compound	system	method	remark	result
wurtzite ZnO(0001) surface hydroxylated with 5.6 OH/nm² at bridging sites	reaction Ru(dmbd)(CO)3 → RuC9H10O3* (in which the surface's O-H bond parts; Ru(dmbd)(CO)3 = tricarbonyl(2,3-dimethylbutadiene)ruthenium), 1.08 nm² of surface per supercell	r²SCAN+rVV10	this method missed its lab check on barriers; the polar slab has an unscreened field	ΔETS (vs. separated reactants) -0.30 eV
bare (111) face of copper	reaction Ru(dmpd)2 → Ru(dmpd)* + dmpd* (Ru(dmpd)2 = bis(2,4-dimethylpentadienyl)ruthenium) at a full inhibitor layer of butanethiol (bound by BuSH → C4H9S* + ½ H2; 6.1 per nm²), less one molecule per cell,, 1.48 nm² of surface per supercell	rev-vdW-DF2//r²SCAN+rVV10	not checked against measurements; a surface atom is drawn up, over an unknown barrier; from a constrained structure, not a true saddle; its electronic state is in doubt	ΔETS (vs. separated reactants) 4.55 eV; ΔE‡ (from the adsorbed state) 5.08 eV; inhibitor-induced shift in transition-state energy (inhibited minus uninhibited surface, each at its best site) 3.65 eV
a-HfO2 slab with 6.7 surface OH per nm²	reaction [C6H4FN]H* + Hf(NMe2)4 → [C6H4FN]Hf(NMe2)3* + HNMe2 (Hf(NMe2)4 = tetrakis(dimethylamido)hafnium) at a full inhibitor layer of FC6H4NH2 (bound by FC6H4NH2 + OH* → C6H5NF* + H2O; 3.3 per nm²), 1.19 nm² of surface per supercell	ωB97M-V//r²SCAN+rVV10	not checked against measurements; an unconfirmed saddle; one patch of a glass that a learned potential made; other bonds change too	ΔETS (vs. separated reactants) 0.39 eV; ΔE‡ (from the adsorbed state) 1.33 eV
amorphous SiO2 with a methylated surface, used as a model of SiOCH, having 2.8 Si-CH3 and 1.4 OH per square nanometer	reaction Ru(acac)2(CO)2 → Ru(acac)2(CO)* + CO (Ru(acac)2(CO)2 = bis(acetylacetonato)dicarbonylruthenium) at a full inhibitor layer of acetic acid (bound by AcOH + OH* → C2H3O2* + H2O; 0.7 per nm²), 1.45 nm² of surface per supercell	r²SCAN+rVV10	not checked against measurements; one patch of a glass that a learned potential made; the slab may have a lower form	ΔETS (vs. separated reactants) 1.29 eV; inhibitor-induced shift in transition-state energy (inhibited minus uninhibited surface, each at its best site) 0.49 eV; final-state energy with products adsorbed, relative to reactants at infinite separation 0.91 eV; reaction energy to the fully separated products, referenced to the separated reactants 1.22 eV
bare (10-10) face of ruthenium	reaction RuO4 → RuO3* + O*, 0.92 nm² of surface per supercell	r²SCAN+rVV10	this method missed its lab check on barriers; a higher saddle may lie on the way; other bonds change too; r2SCAN+rVV10's magnetism here may be an artefact	ΔETS (vs. separated reactants) -7.16 eV
amorphous Si3N4 film surface with NH2 and NH site densities of 4.3 and 4.3 nm⁻², respectively	reaction [C2H4S2]H* + Hf(NMe2)4 → [C2H4S2]Hf(NMe2)3* + HNMe2 (Hf(NMe2)4 = tetrakis(dimethylamido)hafnium) at a full inhibitor layer of 1,2-ethanedithiol (bound by ethanedithiol + NH2* → C2H5S2* + NH3; 3.4 per nm²), less one molecule per cell,, 1.16 nm² of surface per supercell	optB88-vdW//r²SCAN+rVV10	not checked against measurements; its edge-sharing tetrahedra may be unusually reactive; one patch of a glass that a learned potential made; the reference layer relaxed to a lower form; the slab has a lower form	ΔETS (vs. separated reactants) -0.90 eV; ΔE‡ (from the adsorbed state) 0.27 eV; final-state energy with products adsorbed, relative to reactants at infinite separation -1.77 eV; reaction energy to the fully separated products, referenced to the separated reactants -1.20 eV
W(110), with half a layer of O in threefold hollows (2×1)	reaction Ru(EtCp)2 → C14H17Ru* + H* (by C-H scission, on the surface's metal atoms; Ru(EtCp)2 = bis(ethylcyclopentadienyl)ruthenium) at a full inhibitor layer of (dimethylamino)trimethylsilane (bound by SiMe3(NMe2) → SiC3H9* + C2H6N*; 1.2 per nm²), less one molecule per cell,, 1.70 nm² cell	r²SCAN+rVV10	not checked against measurements	ΔETS (vs. separated reactants) -0.41 eV; ΔE‡ (from the adsorbed state) 0.75 eV; inhibitor-induced shift in transition-state energy (inhibited minus uninhibited surface, each at its best site) 0.08 eV; final-state energy with products adsorbed, relative to reactants at infinite separation -1.13 eV
O-precovered Mo(110) (θ = 0.5 ML, threefold hollows, 2×1 structure)	reaction [C4H9S]* + Hf(NMe2)4 → NMe2* + [C4H9S]Hf(NMe2)3 (Hf(NMe2)4 = tetrakis(dimethylamido)hafnium) at a full inhibitor layer of butanethiol (bound by BuSH → C4H9S* + ½ H2; 5.0 per nm²), 1.82 nm² of surface per supercell	rev-vdW-DF2//r²SCAN+rVV10	not checked against measurements; from a constrained structure, not a true saddle	ΔETS (vs. separated reactants) 3.32 eV; ΔE‡ (from the adsorbed state) 3.93 eV
TiN(100) (clean surface)	reaction Mo(CO)6 → Mo(CO)5* + CO* at a full inhibitor layer of benzotriazole (bound by benzotriazole → C6H4N3* + ½ H2; 5.0 per nm²), less one molecule per cell,, 1.78 nm² of surface per supercell	optB88-vdW//r²SCAN+rVV10	not checked against measurements; a higher saddle may lie on the way	ΔETS (vs. separated reactants) 3.11 eV; ΔE‡ (from the adsorbed state) 3.61 eV; inhibitor-induced shift in transition-state energy (inhibited minus uninhibited surface, each at its best site) 3.93 eV
OH-terminated a-MoO3 (4.1 OH/nm²) as a model for molybdenum native oxide	reaction C6H11O* + H2O → C6H12O + OH* at a full inhibitor layer of 3-hexyne (bound by hexyne + H* → C6H11*; 2.7 per nm²), 1.46 nm² of surface per supercell	HSE06-D3(BJ)//r²SCAN+rVV10	r2SCAN+rVV10 missed its lab check on layers' densities and losses; a higher saddle may lie on the way; one patch of a glass that a learned potential made; the reference surface relaxed to a lower form	ΔETS (vs. separated reactants) 1.05 eV
a-InGaZnO4 slab with 6.9 surface OH per nm²	reaction [C6H6N]* + Ru(tmm)(CO)3 → [C6H6N]Ru(tmm)(CO)2* + CO (Ru(tmm)(CO)3 = tricarbonyl(trimethylenemethane)ruthenium) at a full inhibitor layer of aniline (bound by aniline + OH* → C6H6N* + H2O; 4.3 per nm²), less one molecule per cell,, 1.16 nm² of surface per supercell	rev-vdW-DF2//r²SCAN+rVV10	not checked against measurements; a higher saddle may lie on the way; a spectator ligand has slipped on or left its metal; one patch of a glass that a learned potential made; the slab has a lower form	ΔETS (vs. separated reactants) 2.69 eV; ΔE‡ (from the adsorbed state) 3.26 eV
Si0.5Ge0.5(100)-(2×1), with one H on each dimer atom	reaction Si-H* + MoF6 → Si-F* + MoHF5, 1.22 nm² cell	optB88-vdW//r²SCAN+rVV10	r2SCAN+rVV10 missed its lab check on barriers; one random arrangement of the alloy; the path was followed in a higher electronic state	ΔETS (vs. separated reactants) 0.19 eV
bare cubic TaN(100), distorted	reaction Hf(NMe2)4 → C8H23HfN4* + H* (by C-H scission, on the surface's metal atoms; Hf(NMe2)4 = tetrakis(dimethylamido)hafnium) at a full inhibitor layer of aniline (bound by aniline → C6H6N* + ½ H2; 3.9 per nm²), 1.54 nm² cell	r²SCAN+rVV10	not checked against measurements; from a constrained structure, not a true saddle; its electronic state is in doubt; the ideal slab's distortion is peculiar to this cell	ΔETS (vs. separated reactants) 1.76 eV; ΔE‡ (from the adsorbed state) 2.58 eV; inhibitor-induced shift in transition-state energy (inhibited minus uninhibited surface, each at its best site) 5.18 eV
w-CoO(0001) with a bridging OH density of 5.7 × 10¹⁴ cm⁻² (Co native oxide model)	reaction O-H* + Ru(tmm)(CO)3 → O-Ru(CO)3(tmm·H)* (Ru(tmm)(CO)3 = tricarbonyl(trimethylenemethane)ruthenium) at a full inhibitor layer of ethanol (bound by EtOH + OH* → C2H5O* + H2O; 5.7 per nm²), less one molecule per cell,, 1.40 nm² of surface per supercell	r²SCAN+rVV10	not checked against measurements; a higher saddle may lie on the way; from a constrained structure, not a true saddle; the constraint may raise the top	ΔETS (vs. separated reactants) 2.34 eV; ΔE‡ (from the adsorbed state) 2.76 eV; inhibitor-induced shift in transition-state energy (inhibited minus uninhibited surface, each at its best site) 2.14 eV
rutile SnO2(110), hydroxylated (terminal OH: 4.7 nm⁻², bridging OH: 4.7 nm⁻²)	reaction O-H* + MoF6 → O-MoF5* + HF, 1.29 nm² of surface per supercell	HSE06-D3(BJ)//r²SCAN+rVV10	r2SCAN+rVV10 missed its lab check on barriers; a lower path may exist; a proton moves first, over the path's highest saddle; other bonds change too; sensitive to the slab's thickness	transition-state energy (relative to the separated reactants, after a proton's move) -1.08 eV
disordered RuO2 layer on Ru(0001), with 3.8 OH per nm² (a model of ruthenium's native oxide)	reaction Ru(chd)(CO)3 → Ru(chd)(CO)2* + CO* (Ru(chd)(CO)3 = tricarbonyl(1,3-cyclohexadiene)ruthenium), 1.57 nm² cell	r²SCAN+rVV10	this method missed its lab check on barriers; one patch of a glass that a learned potential made	ΔETS (vs. separated reactants) -0.20 eV